crystal, system, functional, remark, passivation reaction energy (negative if exothermic) exchanging atoms with α-rhombohedral B and Ge (Fermi level at mid-gap of Ge) [eV]
a Ge dangling bond (backed by two O and one Ge) with B in place of the Ge near the interface of GeO2 on Ge(001) (model 2), 1.2 Å into the amorphous GeO2 from interface 1, r2SCAN meta-GGA, one site in one model; not checked against measurements, -2.04